When hexagonal MoS$_{2}$ (molybdenum disulfide) in P6$_{3}$/mmc (2H structure, tensile strain applied along [0001], other strain components free to relax) is calculated with r2SCAN+rVV10, the gap between the layers (at 0% tensile strain) is 3.103 Å, the gap between the layers (at 1% tensile strain) is 3.162 Å, the gap between the layers (at 2.5% tensile strain) is 3.252 Å, the gap between the layers (at 5% tensile strain) is 3.404 Å, the gap between the layers (at 7.5% tensile strain) is 3.559 Å and the gap between the layers (at 8.8% tensile strain) is 3.636 Å.
We ran r2SCAN+rVV10 on hexagonal WSe$_{2}$ (tungsten diselenide) in P6$_{3}$/mmc (2H, (10-10)[-12-10] shear, all other stress components relaxed) and found that its gap between the layers (at 17.5% shear strain) is 3.231 Å, its gap between the layers (at 21% shear strain) is 3.218 Å and its gap between the layers (at 24.5% shear strain) is 3.199 Å.